DFT results

According to DFT (PBEsol), baddeleyite-type TaNO (+0.75% shear strain between [001] and [010]) has a strain energy per atom of 0.215 meV/atom and a τ_shear of 0.868 GPa.

At the MACE-MPA-0 (machine-learned potential) level, NaCuSe (Cmme) (+2% biaxial strain in the (001) plane, other dimensions held) (remark: doubtful: it relaxed to a cell whose proportions differ from the given one's by over 8%) shows a strain energy per atom of 3.377 meV/atom and an average in-plane normal stress (+ tensile, − compressive) of 0.993 GPa.